{"compound": "free-standing (100) slab of tetragonal (P42/nmc) ZrO₂ with 8 cation layers", "system": "indices referred to a 3.6 × 3.6 × 5.2 Å cell, 1 × (2 N substituting for 3 O) per 37 Å² surface cell on each side", "method": "r²SCAN+rVV10", "remark": "not checked against measurements; it may have no barrier to the lower form; only metastable", "mean Bader charge of the cations in cation layer 1, counted inward from the surface and averaged over the two faces [e]": 2.49, "mean Bader charge of the cations in cation layer 2, counted inward from the surface and averaged over the two faces [e]": 2.55, "mean Bader charge of the cations in cation layer 3, counted inward from the surface and averaged over the two faces [e]": 2.66, "mean Bader charge of the cations in cation layer 4, counted inward from the surface and averaged over the two faces [e]": 2.69}
{"compound": "wurtzite ZnO (101̄0) slab model (space group P63mc, 6 cation layers, no substrate)", "system": "2 by 1 cell, each surface having taken up 1 H₂O for every 34 Å²", "method": "r²SCAN+rVV10", "remark": "not checked against measurements", "mean Bader charge of the cations in cation layer 1, counted inward from the surface and averaged over the two faces [e]": 1.27, "mean Bader charge of the cations in cation layer 2, counted inward from the surface and averaged over the two faces [e]": 1.27, "mean Bader charge of the cations in cation layer 3, counted inward from the surface and averaged over the two faces [e]": 1.27}
{"compound": "m-Hf₀.₅Zr₀.₅O₂ (1̄11) slab in vacuum (P21/c, 5 cation layers)", "system": "Hf and Zr ordered in alternating planes, 4 × (O → NH) per face per 44 Å² surface cell", "method": "r²SCAN+rVV10", "remark": "not checked against measurements; sensitive to the arrangement of H", "mean Bader charge of the cations in cation layer 1 from the higher-vacuum-level face [e]": 2.55, "mean Bader charge of the cations in cation layer 2 from the higher-vacuum-level face [e]": 2.66, "mean Bader charge of the cations in cation layer 3 from the higher-vacuum-level face [e]": 2.66, "mean Bader charge of the cations in cation layer 4 from the higher-vacuum-level face [e]": 2.64, "mean Bader charge of the cations in cation layer 5 from the higher-vacuum-level face [e]": 2.56}
{"compound": "freestanding HfO₂ membrane with (100) faces and 6 cation layers, derived from the antipolar orthorhombic Pbca polymorph", "system": "indices referred to a 10.0 × 5.2 × 5.0 Å cell, 1 × (2 N substituting for 3 O) per 26 Å² surface cell on each side", "method": "r²SCAN+rVV10", "remark": "not checked against measurements", "mean Bader charge of the cations in cation layer 1, counted inward from the surface and averaged over the two faces [e]": 2.45, "mean Bader charge of the cations in cation layer 2, counted inward from the surface and averaged over the two faces [e]": 2.56, "mean Bader charge of the cations in cation layer 3, counted inward from the surface and averaged over the two faces [e]": 2.66}
{"compound": "freestanding (100)-oriented rutile TiO₂ (P42/mnm) film 6 cation layers thick", "system": "2 by 2 cell, each surface having taken up 1 NH₃ for every 54 Å²", "method": "r²SCAN+rVV10", "remark": "not checked against measurements", "mean Bader charge of the cations in cation layer 1, counted inward from the surface and averaged over the two faces [e]": 2.28, "mean Bader charge of the cations in cation layer 2, counted inward from the surface and averaged over the two faces [e]": 2.35, "mean Bader charge of the cations in cation layer 3, counted inward from the surface and averaged over the two faces [e]": 2.36}
{"compound": "free-standing β-Ga₂O₃ (001) slab (C2/m phase) with 6 cation layers", "system": "indexed on a 12.2 × 3.0 × 5.8 Å cell, 2×1 cell, with 1 × (O replaced by 2 F) on each face per 37 Å² cell", "method": "r²SCAN+rVV10", "remark": "not checked against measurements", "mean Bader charge of the cations in cation layer 1, counted inward from the surface and averaged over the two faces [e]": 1.95, "mean Bader charge of the cations in cation layer 2, counted inward from the surface and averaged over the two faces [e]": 1.95, "mean Bader charge of the cations in cation layer 3, counted inward from the surface and averaged over the two faces [e]": 1.95}
{"compound": "wurtzite GaN (0001) slab model (space group P63mc, 2 cation layers, no substrate)", "system": "3 each of F⁻ and H⁺ adsorbed on the positive and negative surfaces, respectively, per 2×2 cell of 35 Å²", "method": "r²SCAN+rVV10", "remark": "not checked against measurements", "mean cation q_Bader (cation layer 1 from the +P face) [e]": 1.76, "mean cation q_Bader (cation layer 2 from the +P face) [e]": 1.63}
{"compound": "free-standing rock-salt (Fm-3m) AlN(110) slab with 10 cation layers", "system": "nothing adsorbed on either face", "method": "r²SCAN+rVV10", "remark": "not checked against measurements", "mean Bader charge of the cations in cation layer 1, counted inward from the surface and averaged over the two faces [e]": 2.29, "mean Bader charge of the cations in cation layer 2, counted inward from the surface and averaged over the two faces [e]": 2.46, "mean Bader charge of the cations in cation layer 3, counted inward from the surface and averaged over the two faces [e]": 2.47, "mean Bader charge of the cations in cation layer 4, counted inward from the surface and averaged over the two faces [e]": 2.47, "mean Bader charge of the cations in cation layer 5, counted inward from the surface and averaged over the two faces [e]": 2.47}
{"compound": "a free-standing (10-10) film of 12 cation layers cut from α (corundum, R-3c) Al2O3", "system": "indexed on a 4.8 × 4.8 × 13.0 Å cell, with 6 H2O taken up on each face per 62 Å² cell", "method": "r²SCAN+rVV10", "remark": "not checked against measurements", "mean Bader charge of the cations in cation layer 1, counted inward from the surface and averaged over the two faces [e]": 2.52, "mean Bader charge of the cations in cation layer 2, counted inward from the surface and averaged over the two faces [e]": 2.52, "mean Bader charge of the cations in cation layer 3, counted inward from the surface and averaged over the two faces [e]": 2.52, "mean Bader charge of the cations in cation layer 4, counted inward from the surface and averaged over the two faces [e]": 2.52, "mean Bader charge of the cations in cation layer 5, counted inward from the surface and averaged over the two faces [e]": 2.52, "mean Bader charge of the cations in cation layer 6, counted inward from the surface and averaged over the two faces [e]": 2.52}